We ran harmonic transition-state theory on optB88-vdW//rev-vdW-DF2 on the loss of one H atom from adsorbed Ru(C2H5) to the Ru(0001) surface, leaving Ru(CH3CH)* and H* (remark: the same calculation in rev-vdW-DF2 missed its lab check on barriers) and found that its decadic logarithm of the forward rate coefficient in s⁻¹ at 200 °C is 8.5, its decadic logarithm of the forward rate coefficient in s⁻¹ at 300 °C is 9.2, its decadic logarithm of the forward rate coefficient in s⁻¹ at 400 °C is 9.8 and its log₁₀(k_−1/s⁻¹), reverse step, per site with θ = 1 for each reacting adsorbate, T = 300 °C is 7.8.

When the reaction of adsorbed MoO2Br2 with adsorbed H to give adsorbed MoO2Br and adsorbed HBr on Mo(110) pre-covered with 10.7 H atoms per nm² (periodic surface cell of 1.12 square nanometres) is calculated with harmonic transition-state theory on optB88-vdW//rev-vdW-DF2 (remark: the same calculation in rev-vdW-DF2 missed its lab check on clean surfaces' barriers; it may split as it lands; only an estimate, as no saddle converged; may be too fast, as any rise to the separated fragments isn't counted), the log10 of the forward rate coefficient in s⁻¹ per surface site at 200 °C, for unit coverages of the reactants is -13.6, the log10 of the forward rate coefficient in s⁻¹ per surface site at 300 °C, for unit coverages of the reactants is -8.5 and the log10 of the forward rate coefficient in s⁻¹ per surface site at 400 °C, for unit coverages of the reactants is -4.9.